hexagonal NiWAs2 in P63/mmc was studied in PET-OMat-S (machine-learned potential), where its bulk modulus equals 156 GPa. cubic Li2MoS4 in Fd-3m was studied in GGA-PBEsol, where its bulk modulus equals 36 GPa.